Calculated properties

[HSE06 + a hydrogenic model with r²SCAN's band mass] trigonal Te (P3_121, No. 152), substitutional Bi dopant (remark: an unsure finite-size correction; spin-orbit coupling matters here, and is left out; this method missed its lab check): acceptor level (-/0) above Ev = 0.00 eV, acceptor level (-/0) below Ec = 0.61 eV
[r2SCAN] hexagonal GaN, defect pair of a Fe substitutional on Ga and a native N interstitial, N↑ − N↓ equivalent to 3 μB at q = +1 and 4 μB at q = 0, higher-lying local minimum at q = +1 (remark: may be a broken-symmetry spin state; this method missed its lab check): donor level (0/+) above Ev = 0.96 eV, donor level (0/+) below Ec = 1.40 eV
[HSE06 on r²SCAN geometries] Ni atom inserted into amorphous SnO2, lowest-energy site per supercell, averaged over supercells (remark: not checked against measurements; a learned potential made the glass; charge or spin leaves the guest in some cells; an electronic state is unsure): triple donor level (2+/3+) above Ev = 1.30 eV
[r2SCAN] cubic Y2O3 (Ia-3, No. 206), native O interstitial, net spin moment: 1 μB for charge -1, 0 μB for charge -2 (remark: one charge is never the lowest (negative U); this method missed its lab check): double acceptor level (2-/-) above Ev = 1.05 eV, double acceptor level (2-/-) below Ec = 3.62 eV
[r2SCAN] rutile GeO2 (P42/mnm), Os on Ge's site, net spin 0 μB at charge +2 and 1 μB at charge +1 (remark: this method missed its lab check): double donor level (+/2+) above Ev = 0.23 eV, double donor level (+/2+) below Ec = 2.28 eV
[HISS] monoclinic HfO2, Ni at an interstitial site, net spin moment: 0 μB for charge 0, 1 μB for charge -1 (remark: one charge is never the lowest (negative U); this method missed its lab check): acceptor level (-/0) above Ev = 6.13 eV, acceptor level (-/0) below Ec = 0.44 eV
[r²SCAN with HSE06 band edges + a polaron self-interaction correction] HfZrO4 (P21), Br on O's site, an ordered alloy, on the 2a site with 2 Zr + 1 Hf + 1 O neighbours at a mean 2.21 Å (remark: the host's gap may be too narrow; the carriers probably lie mostly on the host's atoms; this method missed its lab check): donor level (0/+) above Ev = 4.75 eV, donor level (0/+) below Ec = 0.95 eV
[HISS] bixbyite In2O3, defect pair of a Zn substitutional on In and an In monovacancy, 6-fold O-coordinated In site (mean distance 2.18 Å) and 6-fold O-coordinated In site (mean distance 2.19 Å), total magnetic moment 4 μB for q = +2 and 3 μB for q = +1 (remark: the same atoms are lower as another defect; the spin is unsure; the host itself traps this carrier about as well; this method missed its lab check): double donor level (+/2+) above Ev = 0.96 eV, double donor level (+/2+) below Ec = 2.59 eV
[DD-r²SCAN] β-Si3N4, defect pair of a C substitutional on Si and a Hf substitutional on Si, net spin moment: 0 μB for charge -2, 1 μB for charge -3 (remark: it has rearranged away from the named sites): triple acceptor level (3-/2-) above Ev = 5.19 eV, triple acceptor level (3-/2-) below Ec = 1.76 eV
[r²SCAN+rVV10 on r²SCAN geometries] Ni atom inserted into amorphous AlN, lowest-energy site per supercell, averaged over supercells (remark: not checked against measurements; a learned potential made the glass; charge or spin leaves the guest in some cells): acceptor level (-/0) above Ev = 2.34 eV
[r²SCAN with HSE06 band edges] cubic ordered In0.25Al0.75As (P-43m, No. 215), Cr substitutional on In, chemically ordered alloy (remark: less sure for a partly filled d or f shell; this method missed its lab check): donor level (0/+) above Ev = 0.47 eV, donor level (0/+) below Ec = 1.68 eV, acceptor level (-/0) above Ev = 1.21 eV, acceptor level (-/0) below Ec = 0.94 eV
[r²SCAN with HSE06 band edges] YAG (Y3Al5O12) (Ia-3d, No. 230), Ni at an interstitial site (remark: a lower state may be missing; less sure for a partly filled d or f shell; the host's gap may be too narrow): double donor level (+/2+) above Ev = 3.11 eV, double donor level (+/2+) below Ec = 3.14 eV, donor level (0/+) above Ev = 4.14 eV, donor level (0/+) below Ec = 2.11 eV
[HSE06] theta-Al2O3 (C2/m, No. 12), Hf substitutional on Al, at the Al site with 6 O neighbors (average distance 1.93 Å), spin moment 1 μB in the 0 charge state and 0 μB in the -1 charge state: acceptor level (-/0) above Ev = 5.82 eV, acceptor level (-/0) below Ec = 0.76 eV
[HSE06] zinc-blende GaP, Pt substitutional on Ga (remark: spin-orbit coupling matters here, and is left out; less sure for a partly filled d or f shell; a charge may not be stable): triple acceptor level (3-/2-) above Ev = 2.19 eV, triple acceptor level (3-/2-) below Ec = 0.07 eV
[r²SCAN with HSE06 band edges + a hydrogenic model with r²SCAN's band mass] monoclinic O3 W1 (P2_1/c, No. 14), Br substitutional on O, 4e site, 2-fold W coordination, ⟨d⟩ = 1.97 Å (remark: the host's gap is unsure; this method missed its lab check): donor level (0/+) above Ev = 3.09 eV, donor level (0/+) below Ec = 0.01 eV
[DD-RSH-CAM] normal spinel MgAl2O4, Ti substitutional on Al (remark: less sure for a partly filled d or f shell; the host's gap may be too wide; this method missed its lab check): donor level (0/+) above Ev = 4.98 eV, donor level (0/+) below Ec = 4.26 eV, acceptor level (-/0) above Ev = 7.58 eV, acceptor level (-/0) below Ec = 1.66 eV
[r2SCAN] diamond cubic Si (Fd-3m), Al on Si's site next to N on Si's site, net spin 0 μB at charge 0 and 1 μB at charge -1 (remark: this method missed its lab check): acceptor level (-/0) above Ev = 0.73 eV, acceptor level (-/0) below Ec = 0.04 eV
[HSE06] monoclinic ordered Sc0.125Al0.875N (Cm, No. 8), Ir substitutional on Al, ordered compound, not a random alloy, Wyckoff site 2a, 4 × N at d_avg = 1.91 Å (remark: spin-orbit coupling matters here, and is left out; less sure for a partly filled d or f shell; a charge may not be stable; the host's gap may be too narrow): transition level (4-/3-) above Ev = 5.19 eV, transition level (4-/3-) below Ec = 0.16 eV
[r²SCAN with HSE06 band edges] tetragonal O4 Sn1 Zn2 (P4_122, No. 91), Ir substitutional on Zn, 4a site, CN = 6 (O), d_avg = 2.13 Å (remark: spin-orbit coupling matters here, and is left out; less sure for a partly filled d or f shell; an unsure finite-size correction; the host's gap may be too narrow): triple donor level (2+/3+) above Ev = 0.58 eV, triple donor level (2+/3+) below Ec = 2.69 eV
[DD-r²SCAN] monoclinic Ga1 In1 O4 Zn1 (P2/m, No. 10), defect pair of an Al substitutional on Zn and a native O interstitial, cation-ordered cell, M = 0 μB at charge +1, M = 1 μB at charge 0, metastable structure in charge state +1 (remark: one charge is never the lowest (negative U)): donor level (0/+) above Ev = 2.44 eV, donor level (0/+) below Ec = 1.64 eV
[HSE06] B4 ZnO, P substitutional on O, N↑ − N↓ equivalent to 0 μB at q = +3 and 1 μB at q = +2, higher-lying local minimum at q = +3 (remark: the same atoms are lower as another defect; it has rearranged away from the named sites; one charge is never the lowest (negative U)): triple donor level (2+/3+) above Ev = 2.00 eV, triple donor level (2+/3+) below Ec = 0.54 eV
[HSE06] wurtzite AlN, defect pair of a Ge substitutional on Al and a Sc substitutional on Al, most stable geometry for each charge state (remark: its two charges lie on unlike sites or axes; not checked against measurements): transition level (-/+) above Ev = 4.61 eV, ∂(ε(+1/-1) − E_VBM)/∂P = 22 meV/GPa, rate of change with pressure of EC − ET for the (+1/-1) level = 22 meV/GPa
[HSE06] cubic ordered Mg0.125Zn0.875Se (F-43m, No. 216), Mn at an interstitial site, chemically ordered alloy (remark: a lower state may be missing; less sure for a partly filled d or f shell; the host's gap may be too narrow; this method missed its lab check): double donor level (+/2+) above Ev = 2.03 eV, double donor level (+/2+) below Ec = 0.46 eV
[DD-RSH-CAM] 2H-MoS2 (P6_3/mmc, No. 194), C at an interstitial site (remark: a lower state may be missing; a charge may not be stable; this method missed its lab check): double acceptor level (2-/-) above Ev = 1.11 eV, double acceptor level (2-/-) below Ec = 0.27 eV